Simulation summary

| Crystal | Case | Method | Remark | Standard redox potential (vs. SHE) [V] |
|---|---|---|---|---|
| aqueous half-reaction [Au(OH)(H2O)3]²⁺ + 2 e⁻ ⇌ [Au(OH)(H2O)] + 2 H2O | - | r2SCAN-D4/SMD//B3LYP-D4 with no outer waters and a literature proton hydration energy | the same calculation in ωB97M-V/SMD missed its lab check; the method's mean absolute error on like measurements is 0.26 V | 1.47 |
| aqueous half-reaction [Co(NH3)6]³⁺ + e⁻ ⇌ [Co(NH3)6]²⁺ | - | ωB97M-V/SMD//B3LYP-D4 with 12 explicit outer waters | the method's mean absolute error on like measurements is 0.19 V; a structure keeps a stray imaginary mode | 0.20 |
| the aqueous half-reaction [RuO2F2(H2O)2] + 2 e⁻ ⇌ [RuF2(OH)4]²⁻ | - | ωB97M-V/SMD//B3LYP-D4 with 12 explicit outer waters | the method's mean absolute error on like measurements is 0.19 V | 1.21 |
| aqueous half-reaction [PtCl3(OH)(H2O)2] + 2 e⁻ ⇌ [PtCl3(OH)]²⁻ + 2 H2O | - | ωB97M-V/C-PCM//B3LYP-D4 with no outer waters and a literature proton hydration energy | the same calculation in ωB97M-V/SMD missed its lab check | 1.13 |
| aqueous half-reaction [Co(NH3)5(H2O)]³⁺ + e⁻ ⇌ [Co(NH3)5(H2O)]²⁺ | - | ωB97M-V/SMD//B3LYP-D4 with no outer waters and a literature proton hydration energy | this method missed its lab check; the method's mean absolute error on like measurements is 0.49 V | 0.97 |
| aqueous half-reaction [Ru(NH3)6]³⁺ + e⁻ ⇌ [Ru(NH3)6]²⁺ | - | ωB97M-V/SMD//B3LYP-D4 with no outer waters and a literature proton hydration energy | this method missed its lab check; the method's mean absolute error on like measurements is 0.49 V | 0.40 |
| aqueous half-reaction [Cu(CHN4)(H2O)4]⁺ + e⁻ ⇌ [Cu(CHN4)(H2O)2] + 2 H2O | ligand, in any protonation state: tetrazolate | PBE0-D3(BJ)/SMD//B3LYP-D4 with no outer waters and a literature proton hydration energy | the same calculation in ωB97M-V/SMD missed its lab check; the method's mean absolute error on like measurements is 0.38 V; a structure keeps a stray imaginary mode | 0.52 |
| half-reaction [SnF3(OH)2(H2O)]⁻(aq) + 2 H⁺(aq) + 2 e⁻ → [SnF3]⁻(aq) + 3 H2O | - | ωB97M-V/SMD//B3LYP-D4 with 12 explicit outer waters plus a DLPNO-CCSD(T) correction found without them | the method's mean absolute error on like measurements is 0.09 V | 0.09 |
| aqueous half-reaction [Ce(HO2)3(H2O)4]⁺ + e⁻ ⇌ [Ce(HO2)3(H2O)3] + H2O | ligand, in any protonation state: peroxide | r2SCAN-D4/SMD//B3LYP-D4 with no outer waters and a literature proton hydration energy | the same calculation in ωB97M-V/SMD missed its lab check; the method's mean absolute error on like measurements is 0.26 V; Ce's f orbital was held fixed, which can move it by several kJ/mol | -0.55 |
| aqueous half-reaction [MoOF3(OH)(H2O)]⁻ + e⁻ ⇌ [MoF3(OH)3]²⁻ | - | r2SCAN-D4/SMD//B3LYP-D4 with no outer waters and a literature proton hydration energy | the same calculation in ωB97M-V/SMD missed its lab check; the method's mean absolute error on like measurements is 0.26 V; a species may have a lower form | -1.38 |
| the aqueous half-reaction [Cu(H2PO4)(H2O)5]⁺ + e⁻ ⇌ [Cu(H2PO4)(H2O)3] + 2 H2O | ligand, in any protonation state: phosphate | ωB97M-V/SMD//B3LYP-D4 with no outer waters and a literature proton hydration energy | this method missed its lab check; the method's mean absolute error on like measurements is 0.49 V | 0.49 |
| the aqueous half-reaction [VF3(H2O)3] + e⁻ ⇌ [VF3(H2O)3]⁻ | - | LC-ωPBE-D3(BJ)/SMD//B3LYP-D4 with no outer waters and a literature proton hydration energy | the same calculation in ωB97M-V/SMD missed its lab check; the method's mean absolute error on like measurements is 0.44 V | -1.43 |